Computed values

According to HSE06, the (010) surface of ordered SnS₀.₅Te₀.₅ [Cm] (thickness t = 4.3 Å) has a computed energy gap of 1.62 eV.